* hydroxylated monoclinic HfO₂ (1̄11) facet with 2.3 terminal OH and 2.3 μ-OH groups per nm², C atom (bonded to 2 O and C) of intact adsorbed acetic acid, θ = 0.76 nm⁻²: r2SCAN+rVV10 (remark: at best metastable, as a reacted form is lower) distance from C to its nearest bonded O neighbour 1.25 Å, longest C-O bond distance 1.28 Å, C-C bond distance 1.49 Å, z coordinate relative to the highest non-hydrogen atom of the slab without adsorbate 1.3 Å
* bare monoclinic ZrO2(-111), surface O atom (bonded to 2 Zr, and to Hf of the adsorbate; 0.1 Å above the adsorbate-free surface's top heavy atom) beside intact adsorbed Hf(NMe2)4, coverage 0.75 per nm²: r2SCAN ΔSCF on r2SCAN+rVV10 geometries (remark: its lab check passed, but had no case like this) O 1s XPS peak position on a binding-energy scale zeroed at the adsorbate-free surface's vacuum level and calibrated with one measured line 534.57 eV, O 1s binding energy shift relative to the substrate peak -0.57 eV, initial-state contribution to the O 1s core-level shift relative to the substrate peak -0.62 eV, final-state contribution to the O 1s core-level shift relative to the substrate peak 0.05 eV
* β-silicon nitride, O interstitial: r2SCAN meta-GGA Bader charge of the O atom in charge state +1 -0.96 e, Bader charge of the O atom in charge state 0 -0.88 e, Bader charge of the O atom in charge state -1 -1.05 e, Bader charge of the O atom in charge state -2 -1.65 e
* t-phase (P42/nmc) ZrO₂ with Y and Ge dopants on 12.5% and 6.25% of the cation sites and compensating vacancies on 3.12% of the O sublattice, zero pressure, one Zr₂₆Y₄Ge₂O₆₂ SQS: r2SCAN+rVV10 effective coordination of Y atoms 7.2, mean bond length at Y sites 2.297 Å, effective coordination of Zr atoms 6.7, mean bond length at Zr sites 2.153 Å, effective coordination of Ge atoms 4.0, mean bond length at Ge sites 1.780 Å
* low-cristobalite SiO₂(101) carrying 4.9 single (Q³) SiOH groups per 100 Å², reaction O-H* + SiH3(NSi2H6) → O-SiH2(NSi2H6)* + H2 (first ligand exchange), 1.63 nm² supercell: RPBE//r2SCAN+rVV10 (remark: not checked against measurements) reactant adsorption energy (negative if bound) 0.19 eV, overall reaction energy ΔE (isolated reactants → isolated products) -0.66 eV, reaction energy from isolated reactants to adsorbed products (before desorption) -0.46 eV
* surface reaction CHCHCC_ads → CHCHC_ads + C_ads at the Al-terminated (110) surface of Al₃Ti: rev-vdW-DF2 TS bond distance of the cleaving C–C bond 2.14 Å, magnitude of the imaginary frequency at the transition state in the rigid-slab approximation 304 cm⁻¹, net Bader charge of the adsorbate at the transition state -4.77 e, zero-point energy correction to the forward activation energy -0.06 eV
* Cl-covered Si(100) at 10.2 Cl atoms/nm², starting from the clean p(2×2) buckled-dimer surface, removal of one surface atom as SiCl4(g), 1.18 nm² surface cell: rev-vdW-DF2//r2SCAN+rVV10 (remark: not checked against measurements; a rebuilt layer, which a real surface needn't reach; an upper bound) energy cost of removal at the easiest site found, with any ligands abstracted from the surface 0.92 eV
* amorphous Ga-Zn oxide (Ga:Zn = 1:2), O atom (bonded to 4 Zn; 3.59 Å from the defect) at an O vacancy holding two H (charge +2; as one H on metal and a hydroxyl; the missing O was bonded to 1 Ga and 3 Zn; nearest metals Ga at 1.9 Å, Zn at 1.9 Å, Zn at 2.1 Å, Zn at 2.8 Å and Zn at 3.3 Å): HSE06 on r2SCAN geometries (remark: such values missed their lab check; a learned potential made the glass) ¹⁷O QCC (C_Q) 1.81 MHz
* bare Al(110) following bromine adsorption, 4.4 × 10¹⁴ cm⁻² Br added, reaction Br(g) → Br(surface), 0.90 nm² surface cell: rev-vdW-DF2//r2SCAN+rVV10 (remark: r2SCAN+rVV10 missed its lab check) coverage-averaged reaction energy, 0 → this coverage -3.23 eV
* wurtzite gallium(III) nitride [P6₃mc], Co dopant on a Ga site, charge 0, spin 2, about Cs symmetry, nucleus: N with 3 Ga at 1.94 to 1.95 Å and 1 Co at 1.96 Å, 1.96 Å from the atom with the most spin, mean of 3 alike: HSE06 hybrid DFT ¹⁴N A-tensor eigenvalue of smallest magnitude 5.13 MHz, nitrogen-14 hyperfine interaction tensor eigenvalue with the middle absolute value 6.03 MHz, ¹⁴N HFC tensor principal value of greatest magnitude 10.3 MHz, core-polarization contribution to the ¹⁴N isotropic hyperfine coupling constant -2.29 MHz
* the gas-phase reaction Hf(NMe2)4(OMe2) → Hf(NMe2)4 + Me2O: ωB97M-V//PBE0-D3(BJ) (remark: not checked against measurements) bond dissociation enthalpy (BDE) at 298 K 46.6 kJ mol⁻¹, free energy change ΔG for the reaction at 298 K, 1 bar -8 kJ mol⁻¹, free energy change ΔG for the reaction at 500 K, 1 bar -45 kJ mol⁻¹, free energy change ΔG for the reaction at 700 K, 1 bar -81 kJ mol⁻¹
* Sn at the coincidence interface of Al(111) with Al2-terminated α-Al2O3(0001), solute at the most open of the Al sites, 0.83 nm² of interface per solute, matching 3:1 surface unit cells, rotated 30°, Al₂O₃ at 2.8% and 2.8% strain: r2SCAN meta-GGA (remark: not checked against measurements; an idealized interface, with no sites tried inside the Al2O3; the interface's composition is only metastable) segregation energy relative to a substitutional site in bulk Al (negative = favorable segregation) -0.31 eV
* ionization equilibrium [Rh(OH)₂(H₂O)₄]⁺ ⇌ H⁺ + [Rh(OH)₃(H₂O)₃] in aqueous media: PBE0-D3(BJ)/SMD//B3LYP-D4 with no outer waters and a literature proton hydration energy (remark: the same calculation in ωB97M-V/SMD missed its lab check; the method's mean absolute error on like measurements is 4.1 log units) acid ionization constant (pK_a) at 25 °C 7.1
* B4 zinc(II) oxide, Ca dopant on a Zn site: HSE06 hybrid DFT only thermodynamically stable charge state 0.00 e
* reaction HF + Si(NH₂)(OSiH₃)₃ → SiF(NH₂)(OSiH₃)₂ + SiH₃(OH) in aqueous solution, in pure water, 1 M undissociated molecules, continuum solvation only: ωB97M-V/C-PCM//B3LYP-D4 (remark: checked against only a few measurements) Δ_rG(25 °C) -30.9 kJ mol⁻¹
* intralayer S interstitial in free-standing monolayer Janus 2H-WSSe: rev-vdW-DF2 (remark: the same atoms are lower as another defect; not checked against measurements) E_form of the neutral defect relative to bulk α-S 5.01 eV
* rock-salt MgO supercell with 2 of its 16 Mg atoms replaced by Be, single SQS, (111) film under +2% biaxial strain, space group P1: DFT-LDA (remark: not checked against measurements) strain energy E_strain relative to the zero-stress cell 15.2 meV per formula unit, mean in-plane stress σ_∥ (tension positive) 6.6 GPa
* gas-phase dissociative electron attachment e⁻ + HNMe2 → CH2NHMe⁻ + H, parent molecule: dimethylamine: B2GP-PLYP-D3(BJ)//ωB97X-D3(BJ) (remark: not checked against measurements) 0 K thermochemical limit for the reaction 4.39 eV
* Al-Ca compound Al₄Ca [I4/mmm], Al–Ca vacancy pair: RPBE (remark: not checked against measurements) complex binding energy (Al vacancy and Ca vacancy, > 0 is attractive) 0.05 eV
* in-layer H interstitial defect in free-standing ML 2H-MoTe₂: HSE06 hybrid DFT (remark: such sites, shapes and spins missed their lab check) distance from H to the nearest Mo atom, charge state q = -1 1.82 Å, Bader (QTAIM) charge of the H atom, q = -1 -0.32 e
* regular Si-O bond near the interface of SiO2 on the polar faces of 4H-SiC, 0.1 Å into the amorphous SiO2 from interface 1, the Si face, (0001), of 4H-SiC against SiO2, total charge 0, reaction: Si-O + H2O → Si-OH + H-O: r2SCAN meta-GGA (remark: one path at one site in one model; the bonds that change differ from those named; more than one step, with one saddle converged; only H's modes are counted, with one too many at the saddle; not checked against measurements) change in forward barrier height due to zero-point energy, for hydrogen 0.040 eV, zero-point vibrational energy (ZPVE) correction to the forward barrier height, deuterium case 0.028 eV, zero-point energy correction to the reverse barrier for hydrogen 0.011 eV, ΔE_ZPE,rev (D) 0.008 eV, ZPE correction to ΔE_rxn with ordinary hydrogen (protium) 0.029 eV, zero-point vibrational energy (ZPVE) correction to the energy of reaction, deuterium case 0.021 eV
* bond scission of adsorbed CH₂CHO that gives CHCHO* and H* on molybdenum (321): harmonic transition-state theory on optB88-vdW//rev-vdW-DF2 (remark: the same calculation in rev-vdW-DF2 missed its lab check on barriers) log10(k_f/s⁻¹) at 200 °C 8.6, log10(k_f/s⁻¹) at 300 °C 9.4, log10(k_f/s⁻¹) at 400 °C 10.0, common logarithm of the rate constant of the back reaction in s⁻¹ per site, at 300 °C and unit coverages 4.1
* bare ruthenium(0001), reaction CoCp(CO)2 → Co(C5H5)(CO)* + CO* (CoCp(CO)2 = dicarbonyl(cyclopentadienyl)cobalt) at a full inhibitor layer of bis(dimethylamino)dimethylsilane (bound by SiMe2(NMe2)2 → SiC6H17N2* + ½ H2; 1.9 per nm²), less one molecule per cell,, 1.57 nm² supercell: rev-vdW-DF2//r2SCAN+rVV10 (remark: not checked against measurements; from a constrained structure, not a true saddle) E_TS relative to the separated reactants -2.90 eV, barrier height measured from the adsorbed state 0.09 eV
* unsupported (100) thin film of brookite-phase TiO₂ with 6 cation layers, Miller indices based on a 9.2 × 5.4 × 5.1 Å unit cell, replacement of 3 O with 2 N, 1 such per 28 Å² cell on each surface: r2SCAN+rVV10 (remark: not checked against measurements) effective CN in cation plane 1, numbered from the surface inward and averaged over both faces 4.0, effective CN in cation plane 2, numbered from the surface inward and averaged over both faces 5.7, effective CN in cation plane 3, numbered from the surface inward and averaged over both faces 5.65